DFT results

We ran r²SCAN on CuS2Y [Pnma] and found that its volumetric mass density is 4.34 g/cc, its signed distance to the hull of all other phases (positive above) is -8 meV atom⁻¹ and its cohesive energy (E_coh) is 5.08 eV atom⁻¹.
We ran HSE on AuTaN2 [R-3m] and found that its computed direct band gap is 1.00 eV and its computed SOC-corrected band gap is 0.66 eV.
When Mn4N8Zn3 [P3m1] is calculated with r²SCAN (remark: the magnetic order is undecided), the maximum on-site magnetic moment is 2.63 μB, the magnetization is 0.75 T, the magnitude of the spin polarisation P at the Fermi energy is 92 % and the FM stabilisation energy against the most favourable competing order is 0.8 meV per magnetic atom.
When Al4La3O12Sr [P4/mmm] is calculated with r²SCAN, the modulus of rigidity (G) is 111 GPa and the Young's modulus E is 280 GPa.
When the (11-20) face of AlCo4Si3 [R3] is calculated with r²SCAN, the surface energy γ is 2.3 J m⁻².
When the (1 1 0) face of NaNbS6 [Cc] is calculated with r2SCAN+rVV10, the surface energy γ is 0.2 J m⁻².
When scandium carbodiimide [R-3c] is calculated with the study of doping limits (r2SCAN, against HSE06's band edges), the VBM-referenced Fermi energy at the hole-doping limit is 1.83 eV and the n-type Fermi-level limit below E_C is 0.68 eV.
When BeAl2O4 [Fd-3m] is calculated with r2SCAN+rVV10, the net magnetic moment μ is 0.0 μB/atom.
We ran r²SCAN on Ag2NaTe2 [P-3m1] and found that its mean atomic volume is 27 Å3/atom.
We ran HSE on Cl4CuGa [P-42c] and found that its E_f is -1.1 eV atom⁻¹.
We ran r²SCAN on Ag4Ge2Hg2S5Se3 [P1] (no spin) and found that its computed direct band gap is 0.76 eV.
We ran HSE on Cd4O9Ta2 [P-3c1] and found that its computed E_gap is 3.9 eV.
We ran optB86b-vdW on Cu4K3NaSe4 [P4mm] and found that its net magnetic moment μ is 0.0 μB/atom.
We ran r2SCAN+rVV10, against HSE06's band edges on interstitial H (H_i) in chalcopyrite magnesium silicon arsenide [I-42d] and found that its donor ionisation energy (E_C − E_D) is 0.78 eV, its acceptor level above the VBM is 1.00 eV, its energy separation between the deepest defect level and the nearest band edge is 0.78 eV and its H⁺ interstitial formation energy at the valence band edge is 0.81 eV.
We ran r²SCAN on the (110) surface of Cs16Ag7Bi8GaCl48 [Fm-3m] and found that its surface energy γ is 0.2 J m⁻².
When AgCd7Mg8Te16 [Pm] is calculated with r²SCAN, the mean atomic volume is 34 Å3/atom.
When N2TiV [R-3m] is calculated with GGA-PBEsol, the E_f is -1.5 eV atom⁻¹.
We ran r²SCAN on the (11-21) face of nickel nitride [P6322] (remark: on (11−21), next to Ni) and found that its r2SCAN final-state (FS) energy of H2S split into neighbouring adsorbates is -1.83 eV.
When the (0 1 0) face of Al2Ge2O7 [P-1] is calculated with r²SCAN, the surface energy γ is 1.2 J m⁻².
When Li2NaO4V [I-42m] is calculated with r2SCAN+U, the modulus of rigidity (G) is 27 GPa and the Young's modulus E is 69 GPa.
When ReSi8W3 [Cmmm] is calculated with r²SCAN, the modulus of rigidity (G) is 189 GPa and the Young's modulus E is 448 GPa.
When the (100) surface of NaTlBi2Ti2O8 [P21] (against: CdTe) is calculated with band alignment (HSE06, as a correction to r2SCAN+rVV10), the electron injection barrier from CdTe at the most stable face (HSE06) is 2.66 eV, the VBO for holes coming from CdTe (HSE06, most stable face) is -1.03 eV and the barrier height min(Φ_e, Φ_h) from CdTe at the HSE06 level is -1.03 eV.
When Al3NiTa2 [P63/mmc] is calculated with r²SCAN, the computed E_gap is 0.0 eV.
When ZnMoTeO6 [P21212] is calculated with r2SCAN+rVV10, the E_f is -1.7 eV atom⁻¹.